{"formula": "Al5N4P", "sg": "I-4m2", "case": "neutral N vacancy (site 1 of 2), 50-atom cell", "xc": "r2SCAN", "electronic DOS in a window of about ±0.4 eV centered on the Fermi energy [states/eV per atom]": 0.100}
{"formula": "CsPbIrH₆ (cesium lead iridium hydride)", "sg": "P3m1", "case": "neutral V_Cs, relative to the pure elements, supercell of 72 atoms", "xc": "PBEsol", "defect formation enthalpy ΔH_f [eV]": 2.7}